First-principles data

crystal; system; functional; net spin on the atom (in its Voronoi cell) [electrons]
baddeleyite (zirconium dioxide); (Nb_Zr–Cl_O) defect complex, charge +1, spin 1/2, on the O site with 3 Zr at a mean 2.09 Å, about C1 symmetry, nucleus: Zr with 7 O at 2.04 to 2.26 Å, 3.35 Å from the atom with the most spin; r2SCAN on HSE06 geometries; 0.010